DFT results

ordered Hf₀.₂₅Ti₀.₇₅Si (Pmc2₁), (110) face, 8.3-Å-thick slab by HSE06 -> DOS near EF (about ±0.2 eV) 0.428 states/eV per atom
double perovskite Ca₂AlNbO₆, (010) face, 8.1-Å-thick slab by r²SCAN+D3(BJ) -> electron affinity (EA) 3.04 eV
Ga₆AlAsSb₆ (Imm2), neutral Al on the Sb site (Al_Sb) (site 2 of 3), calculated in a cell of 28 atoms by HSE06 -> theoretical largest spacing between adjacent energy levels near the Fermi level 0.217 eV, theoretical E_LUMO − E_HOMO 0.000 eV
Pt₄NiAu (P4/mmm) by r2SCAN -> lattice constant a 2.773 Å, cell length c 11.65 Å
CaLaAgTe₃ (Cmcm) by MACE-MPA-0 (machine-learned potential) -> V/N 32.0 Å^3/atom
PdTeSe (P2₁/m) by PBEsol -> V/N 21.5 Å^3/atom
CaCoNiSi₂ (I4̄m2), (100) face, 7.7-Å-thick slab by HSE06 (remark: doubtful: the cells may differ in a second way, such as a distortion that only some of them made, so their differences needn't come from the stated change) -> E_vac − EF 4.20 eV
Mn6Fe6Co2Ni (Cm) by PBEsol -> V/N 10.1 Å^3/atom
In4GaBAs6 (P1), neutral As vacancy (site 5 of 6), 36-atom cell by HSE06 -> theoretical largest spacing between adjacent energy levels near the Fermi level 0.394 eV, theoretical E_LUMO − E_HOMO 0.000 eV
CaMgScIn (F4̄3m), substitutional Ag on the Mg site (Ag_Mg), 1 out of 8 by r2SCAN -> lattice constant a 7.375 Å, average bond length at the dopant site (8 nearest neighbors) 3.084 Å, change in average atomic volume -0.883 %
Ag5In4 (P-1), neutral Ag-on-In antisite (next to 9 Ag and 3 In), 36-atom cell by SOGGA -> DOS near EF (about ±0.4 eV) 0.332 states/eV per atom
Ta₂MoGe₂Si₄ (C2), neutral missing Si atom (v_Si) (next to 3 Mo, 5 Si and 2 Ta), calculated in a cell of 27 atoms by HSE12s -> DOS near EF (about ±0.4 eV) 0.272 states/eV per atom
HfSn₂S₂Se₄ (C2/m), 2D form, thickness 1 layer by HSE06+D3 -> theoretical direct band gap 1.648 eV
BaAlSiF (P4/nmm), (100) surface, 4.2 Å film by PBEsol -> VBM depth below vacuum 3.77 eV
Pt₇ZnSi₂ (I4/mmm), (100) face, 5.9-Å-thick slab by HSE06 -> DOS near EF (about ±0.2 eV) 0.309 states/eV per atom
ordered In₀.₅Ga₀.₅P₀.₇₅As₀.₂₅ (Pm), substitutional Ge on the In site (Ge_In) (site 1 of 4), 1 out of 8 by BEEF-vdW -> theoretical E_LUMO − E_HOMO 0.000 eV